{"formula": "SnMgSr2 (110)", "sg": "Fm-3m, no. 225", "case": "14.2 Å film", "xc": "r2SCAN+D3(BJ)-ATM", "surface energy [J/m2]": 0.63}
{"formula": "InPd3 (10-10)", "sg": "P63/mmc, no. 194", "case": "9.8 Å film", "xc": "MACE-MPA-0 (machine-learned potential)", "surface energy [J/m2]": 1.15}